DFT results

Compound, Symmetry, Method, Electronic DOS in a window of about ±0.2 eV centered on the Fermi energy [states/eV per atom], Direction-averaged ωp [eV], Drude ħω_p (ab-plane component) [eV], Drude ħω_p (c-axis component) [eV], Orientation-averaged ρλ product [10⁻¹⁶ Ω m²], (ρλ)_ab [10⁻¹⁶ Ω m²]
HfInS, P4/nmm, PBEsol, 0.377, 4.676, 5.477, 2.369, 16.18, 12.64